First-principles data

When bis(ethylcyclopentadienyl)ruthenium adsorbed on a full inhibitor layer of CF3COOH (bound by CF3COOH → C2O2F3* + ½ H2; 6.3 per nm²), less one molecule per cell, on bare Ru(0001) (1.57 nm² cell) is calculated with transition-state theory on r²SCAN+rVV10 (remark: not checked against measurements; the inhibitors move aside, over an unknown barrier; with estimated vibrations), the Arrhenius activation energy Ea,des for desorption of the intact molecule, T = 250 °C is 0.83 eV, the log₁₀ of the Arrhenius prefactor for desorption of the intact molecule, in s⁻¹, at 250 °C is 18.2, the lg(k_des/s⁻¹), molecular desorption, T = 150 °C is 8.3, the lg(k_des/s⁻¹), molecular desorption, T = 250 °C is 10.2 and the lg(k_des/s⁻¹), molecular desorption, T = 350 °C is 11.5.
We ran r²SCAN on r²SCAN+rVV10 geometries on a Cl atom (bonded to Si; accepting 2 H bonds from O; one of 2 alike) of intact adsorbed Si2Cl6 on InGaZnO4 (amorphous, 6.9 surface OH per nm²) (adsorbed at an areal density of 0.86/nm²) (remark: one small patch, and a learned potential made the glass; the surface is metastable, as it has a lower form; at best metastable, as a reacted form is lower; a bond of the surface opens) and found that its ground-state Bader charge of Cl is -0.74 e, its Bader charge of Cl with the core hole (hole charge included) is -0.01 e, its adsorbate Bader electron gain in the core-hole state (overstates charge transfer) is 0.17 and its initial-state ΔBE(Cl 2p3/2) range across like atoms (max − min) is 0.30 eV.
When a shorted PbTiO3-based FeCAP (P4mm phase, (001) orientation) with Pt(001) electrodes (16 cation planes thick, ending in TiO2 below and PbO above, fcc Pt strained to fit the film, abrupt single-domain model, polarized toward the top interface) is calculated with RPBE on r²SCAN+rVV10 geometries (remark: the same calculation in HSE06 missed its lab check), the electron Schottky barrier height with polarization pointing away from the interface is 0.84 eV, the conduction-band offset from the electrode Fermi level (P toward the interface) is 0.78 eV, the depth of the valence-band maximum below the electrode Fermi level (P away from the interface) is 0.95 eV and the hole Schottky barrier height with polarization pointing toward the interface is 1.01 eV.
We ran r2SCAN on the (N_i + Si_Hf) complex in monoclinic HfO2 (P21/c, no. 14) (q = +1) and found that its Bader partial charge q on one oxygen atom lying 1.8 Å from the defect center is -0.91 e, its Bader partial charge q on one oxygen atom lying 1.9 Å from the defect center is -0.88 e, its Bader partial charge q on one oxygen atom lying 2.0 Å from the defect center is -1.49 e, its mean Bader charge on 2 O atoms at 2.2 Å from the defect centre is -1.52 e, its Bader partial charge q on one oxygen atom lying 2.6 Å from the defect center is -1.30 e and its Bader partial charge q on one oxygen atom lying 2.7 Å from the defect center is -1.29 e.
When the surface step CH2CHCHCHO* + O* → CH2CHCHCO* + OH* on the (111) face of rhodium is calculated with RPBE//rev-vdW-DF2 (remark: not checked against measurements), the energy change of the surface reaction, each species adsorbed on its own is 0.06 eV.
When the gas-phase reaction MoCl5(NH2Me) → MoCl5 + MeNH2 is calculated with a collision-limit estimate on r²SCAN-D4//PBE0-D3(BJ) (remark: not checked against measurements), the log10 of the upper limit to the high-pressure-limit rate constant (s⁻¹) at 200 °C is 5.8, the log10 of the upper limit to the high-pressure-limit rate constant (s⁻¹) at 300 °C is 8.0 and the log10 of the upper limit to the high-pressure-limit rate constant (s⁻¹) at 400 °C is 9.5.
We ran r²SCAN + T-matrix and Boltzmann transport on P_N in zinc-blende BN (neutral charge state, defect density 1×10²⁰ cm⁻³) (remark: this method missed its lab check) and found that its lattice thermal conductivity suppression (1 − κL/κL,0) at 300 K is 37 % and its 300 K thermal resistivity rise due to defects is 0.72 m K/kW.
When a Zn atom (bonded to 3 O; to 4 O without the defect; 1.54 Å from the defect) at an O vacancy (charge 0; the missing O was bonded to 2 Ga and 1 Zn; nearest metals Zn at 1.5 Å, Ga at 1.6 Å, Ga at 2.3 Å, Ga at 2.5 Å and Ga at 3.4 Å) in amorphous In-Ga-Zn-O (In:Ga:Zn = 2:1:1) is calculated with r2SCAN (remark: such values missed their lab check; a learned potential made the glass), the C_Q (e²qQ/h) of ⁶⁷Zn is -6.9 MHz and the asymmetry ηQ of the quadrupole coupling tensor is 0.69.
When the gas-phase dissociation BiPh3 → BiPh2 + Ph is calculated with r²SCAN-D4//ωB97X-D3(BJ) (remark: not checked against measurements), the 0 K bond dissociation energy is 2.41 eV.
When the recoil ejection of O from the surface of bare rutile SnO2(110) (PKA: outermost O with 2 O–Sn bonds to the surface, E_PKA = 6.169 eV, direction: outward normal, cell: 1.29 nm², temperature: 0 K, one trajectory) is calculated with r²SCAN molecular dynamics, the atomic-sphere magnetic moment of the O at t = 6.53 fs is 0.00 μ_B, the atomic-sphere magnetic moment of the O at t = 14.99 fs is 0.98 μ_B, the atomic-sphere magnetic moment of the O at t = 26.75 fs is 1.22 μ_B, the atomic-sphere magnetic moment of the O at t = 40.36 fs is 1.38 μ_B and the atomic-sphere magnetic moment of the O at t = 61.36 fs is 1.51 μ_B.
We ran r2SCAN on an O atom (bonded to 3 In and 1 Ga; 2.54 Å from the defect) at an O vacancy holding one H (charge +1; as H on metal; the missing O was bonded to 3 In and 1 Ga; nearest metals Ga at 2.0 Å, In at 2.3 Å, In at 2.4 Å, In at 2.5 Å and In at 2.9 Å) in amorphous In-Ga-Zn-O (In:Ga:Zn = 3:1:1) (remark: not checked against measurements; a learned potential made the glass; without the cell's charged background, about 0.2 eV higher per unit of positive charge; with the core hole its sign may differ) and found that its O 1s XPS binding energy shift (initial-state approximation) referenced to the mean of all O sites in the defect-free film is 0.37 eV and its initial-state O 1s core-level binding energy shift relative to the same atom in the defect-free structure is 0.34 eV.
When the etch step (*Si)2(*SiF)Si• + Cl2(g) → (*Si)2(*SiF)SiCl + Cl(g) (the dangling bond taking Cl from Cl2) on Si(100) 2×1 with both atoms of every dimer bearing one F (1.18 nm² surface cell) is calculated with rev-vdW-DF2//r²SCAN+rVV10 (remark: not checked against measurements; without the halogen atom's spin-orbit coupling), the initial-state adsorption energy E_ads (negative values indicate binding) is -0.28 eV.
When Al at the Σ19 (331)[1-10] symmetric tilt grain boundary in fcc Cu (one solute atom per 1.11 nm²) is calculated with RPBE (remark: the same calculation in r2SCAN missed its lab check), the segregation energy at the most stable site, relative to a substitutional site in bulk Cu (negative = favorable segregation) is -0.06 eV.
We ran rev-vdW-DF2//r²SCAN+rVV10 on trimethylamine adsorbed on methylated amorphous SiO2 as a model for SiOCH, with 2.8 Si–CH3 nm⁻² and 1.4 OH nm⁻² (1.45 nm² supercell) (remark: not checked against measurements; one patch of a glass that a learned potential made; the slab may have a lower form) and found that its adsorption energy of the intact molecule, negative when bound is -0.78 eV.
We ran r²SCAN+rVV10 on t-phase Hf0.5Zr0.5O2 (P42/nmc) with 18.8% Fe (cation-site basis) and 4.69% compensating O vacancies (O-site basis) (fully relaxed, single Hf13Zr13Fe6O61 SQS) (remark: not checked against measurements; the tetragonal cell is distorted, and is tetragonal only on average) and found that its one third of the trace of the optical dielectric tensor is 5.12.
When the gas-phase reaction SiEtF3 → SiHF3 + C2H4 is calculated with transition-state theory on ωB97M(2)//PBE0-D3(BJ) (remark: not checked against measurements), the log10 of the high-pressure-limit unimolecular rate constant k∞ in s⁻¹ at 200 °C is -27.8, the log10 of the high-pressure-limit unimolecular rate constant k∞ in s⁻¹ at 300 °C is -20.7 and the log10 of the high-pressure-limit unimolecular rate constant k∞ in s⁻¹ at 400 °C is -15.7.
We ran r²SCAN ΔSCF on r²SCAN+rVV10 geometries on a surface Ru atom (bonded to 6 Al and 4 Ru, and to Cl and Nb of the adsorbate; 0.2 Å above the adsorbate-free surface's top heavy atom) beside reacted NbCl5 (split into Cl3Nb (on Al and Ru) and 2 × Cl (on Al and Ru)) on bare RuAl (110) substrate (adsorbed at an areal density of 1.00/nm²) (remark: its lab check passed, but had no case like this; its calibration, in a metal, may not carry over; other products may be lower) and found that its ruthenium 3d5/2 electron binding energy below the Fermi level after calibration against a single experimental peak is 279.01 eV.
When Cl_C in 4H-SiC (C_h site, net magnetic moment 0 μB when the charge is +1 and 1 μB when it is 0) is calculated with DD-r²SCAN + one-dimensional multiphonon theory with HSE06 coupling (remark: the spin is unsure; a lower electronic state was found; from an extrapolated curve; near or past the s-wave limit, so it only shows fast capture; such values missed their lab check badly, and real capture can be far faster), the direct non-radiative multiphonon capture cross-section for electrons at 300 K, defect initially in charge state +1 is 1.3e-13 cm².
When the reaction Ir(Cp)* → Ir(cyclo[CCHCHCHCH])* + H* on Al/Ir-terminated IrAl(110) is calculated with r²SCAN+rVV10//rev-vdW-DF2 (remark: this method puts whole depositions too far uphill), the energy change of the surface reaction, each species adsorbed on its own is 0.12 eV.
We ran r²SCAN+rVV10 on the reaction [C5H14NSi]* + TaCl5 → Cl* + [C5H14NSi]TaCl4* at a full inhibitor layer of (dimethylamino)trimethylsilane (bound by SiMe3(NMe2) → SiC5H14N* + ½ H2; 2.0 per nm²) on clean W(110) (1.48 nm² supercell) (remark: an unconfirmed saddle; its electronic state is in doubt) and found that its Bader charge of the reacting W atom at the transition state is 0.07 e, its Bader charge of the reacting N atom at the transition state is -1.45 e, its Bader charge of the reacting Ta atom at the transition state is 2.24 e and its Bader charge of the reacting Cl atom at the transition state is -0.71 e.
We ran PBE0-D3(BJ)/SMD//B3LYP-D4 with 12 explicit outer waters on the aqueous equilibrium [Mn(H2O)6]³⁺ + Cl⁻ ⇌ [MnCl(H2O)5]²⁺ + H2O (remark: the same calculation in ωB97M-V/SMD missed its lab check; the method's mean absolute error on like measurements is 2.2 log units) and found that its log K for binding at 25 °C is 0.9.
We ran r²SCAN with half a core hole on an O atom (neighbours In at 2.07 Å (which has 5 O), In at 2.10 Å (5 O), In at 2.43 Å (6 O), In at 2.43 Å (6 O)) in amorphous indium-gallium oxide (3:1 In:Ga) (quenched structure 3, no defects, broadening of 1 eV, energy axis shifted so the ZnO peak matches experiment) (remark: not checked against measurements; a learned potential made the glass) and found that its oxygen K-edge photoabsorption cross section at peak 1 of 4 is 1.27 Mb, its maximum cross-section σ_max of O K-edge absorption peak 2 of 4 is 0.95 Mb, its O K-edge XAS peak height (absolute cross section, 3rd of 4 peaks) is 0.80 Mb and its O K-edge absorption cross section at the 4th of 4 peaks is 0.48 Mb.
We ran scalar-relativistic Hartree-Fock on a pair of neutral Si and Zn atoms in vacuum (lowest state identified, atoms colliding head-on, vs. initial relative kinetic energy) (remark: not checked against measurements) and found that its minimum approach distance at an energy of 1000 eV is 0.4668 angstrom and its minimum approach distance at an energy of 3000 eV is 0.3118 angstrom.
We ran PBEsol ΔSCF on HSE06 geometries on an O atom (bonded to 2 Si at 1.63 to 1.65 Å with an angle of 132°; 3.3 Å from the defect's centre; 1.7 Å into the amorphous SiO2 from the interface) at an O vacancy (charge 0; 0.4 Å into the Si from the interface) in a stack of Si(001)–SiO2 interface model 3 (remark: atoms' shifts narrowly missed their lab check; one small model of the interface) and found that its change in the same atom's O 1s binding energy on introducing the defect is 0.03 eV, its contribution of initial-state effects to the oxygen 1s XPS shift compared with the same atom without the defect is 0.06 eV and its O 1s ΔBE, final-state part (with defect minus without, same atom) is -0.03 eV.
When solid Fe(CO)5 (molecular crystal, space group C2/c, 2 formula units per primitive cell) is calculated with rev-vdW-DF2 (remark: this method missed its lab check on differences between like compounds; this functional's sublimation energies depend on the pseudopotentials), the static sublimation energy without vibrational contributions is 55.1 kJ mol⁻¹, the molar sublimation enthalpy Δ_subH_m(298 K) is 50.3 kJ mol⁻¹, the negative of the intermolecular contribution to the lattice energy (−U_inter) is 55.3 kJ mol⁻¹ and the molecular relaxation energy (gas-phase minimum minus isolated molecule at its crystal geometry) is -0.2 kJ mol⁻¹.
When Si3H8 adsorbed on Co/Si-terminated CoSi(100) is calculated with RPBE//rev-vdW-DF2 (remark: the same calculation in rev-vdW-DF2 missed its lab check on binding energies; an adsorbate has partly split; some starts fell apart, so it may be short-lived), the adsorption Gibbs free energy ΔG_ads(T, p) at T = 200 °C and p = 10 Pa, harmonic approximation is -0.64 eV, the adsorption Gibbs free energy ΔG_ads(T, p) at T = 300 °C and p = 10 Pa, harmonic approximation is -0.34 eV and the adsorption Gibbs free energy ΔG_ads(T, p) at T = 400 °C and p = 10 Pa, harmonic approximation is -0.03 eV.
We ran a collision-limit estimate on ωB97M-V//PBE0-D3(BJ) with Lindemann falloff on the gas-phase reaction WO2Cl → WOCl + O (remark: not checked against measurements) and found that its upper bound on the rate constant as log10(k/s⁻¹), 300 °C, 100 Pa N2 is -46.3.
When the gas-phase dissociative ionization e⁻ + Bi(OMe)2 → Bi(OMe) + OCH3⁺ (rearranged) + 2 e⁻ is calculated with PBE0-D3(BJ)//ωB97X-D3(BJ) (remark: not checked against measurements), the thermochemical threshold at 0 K is 9.43 eV.
When HCHO adsorption on Ni-terminated δ-Ni2Si(100), axes ordered b < a < c is calculated with RPBE//rev-vdW-DF2 (remark: the same calculation in rev-vdW-DF2 missed its lab check), the binding energy to the surface (negative if bound) is -0.44 eV and the formation energy (gas-phase references: CH4, H2O, H2) is 1.93 eV.
We ran r²SCAN+rVV10//rev-vdW-DF2 on the reaction Al(CH3)3Br* + TiBr3* → Al(CH3)2Br* + Ti(CH3)Br3* on Al-terminated Al3Ti(110) (remark: the same calculation in rev-vdW-DF2 missed its lab check; may include the slab's own magnetism; the program warned about an electronic state; close to its periodic image, so may depend on the cell's size; the saddle is only one stage's, and another may be higher; DFT didn't follow the whole path) and found that its E_act vs. separately adsorbed reactants is 0.18 eV.
When beta-MgPd3 (Pm-3m) is calculated with RPBE (remark: not checked against measurements), the product of bulk resistivity and electron mean free path, ρ₀λ, for constant mean free path is 8.49 ×10⁻¹⁶ Ω m².
When Mg/W co-substituted wurtzite GaN with cation-site fractions of 6.25% Mg and 2.08% W (fully relaxed, single Ga44Mg3WN48 SQS) is calculated with r²SCAN+rVV10, the volumetric mass density is 6.035 g/cm^3, the effective polar phonon frequency normal to the c axis is 539 cm⁻¹ and the effective frequency of polar phonons polarised along c is 510 cm⁻¹.